Simulation summary

| formula | system | method | remark | result |
|---|---|---|---|---|
| OH/HfN(100), Hf/N-terminated surface | 1.03 nm² cell | RPBE//rev-vdW-DF2 | not checked against measurements; the program warned about an electronic state | mean formation energy per adsorbate (1.0 per nm², against H2O(g) and H2(g)) -1.50 eV; mean formation energy per adsorbate (3.9 per nm², against H2O(g) and H2(g)) -1.56 eV; mean formation energy per adsorbate (5.8 per nm², against H2O(g) and H2(g)) -1.53 eV; mean formation energy per adsorbate (7.8 per nm², against H2O(g) and H2(g)) -1.53 eV; mean formation energy per adsorbate (9.7 per nm², against H2O(g) and H2(g)) -1.49 eV; mean formation energy per adsorbate (11.7 per nm², against H2O(g) and H2(g)) -1.32 eV |
| Al-terminated Al3Ta(110) with an adlayer of C2H5 | 1.4 nm² cell | rev-vdW-DF2 | not checked against measurements; may be far too high, as forms that rebuild the surface were set aside | mean formation energy per adsorbate (8.6 per nm², against CH4(g) and H2(g)) 1.67 eV |
| OH/CoAl(110), Al/Co-terminated surface | 0.91 nm² cell | RPBE//rev-vdW-DF2 | not checked against measurements; lies above a mixture of thinner and denser layers in rev-vdW-DF2 | mean formation energy per adsorbate (6.6 per nm², against H2O(g) and H2(g)) -0.35 eV; mean formation energy per adsorbate (8.8 per nm², against H2O(g) and H2(g)) -0.35 eV |
| layer of adsorbed C5H7O2 on a Rh(211) slab | 1.78 nm² cell, acac: acetylacetonate | optB88-vdW//rev-vdW-DF2 | not checked against measurements | mean formation energy per adsorbate (0.6 per nm², against CH4(g), H2O(g) and H2(g)) 3.47 eV; mean formation energy per adsorbate (1.1 per nm², against CH4(g), H2O(g) and H2(g)) 3.43 eV; mean formation energy per adsorbate (1.7 per nm², against CH4(g), H2O(g) and H2(g)) 3.46 eV; mean formation energy per adsorbate (2.2 per nm², against CH4(g), H2O(g) and H2(g)) 3.44 eV; mean formation energy per adsorbate (2.8 per nm², against CH4(g), H2O(g) and H2(g)) 3.79 eV; mean formation energy per adsorbate (3.4 per nm², against CH4(g), H2O(g) and H2(g)) 4.07 eV |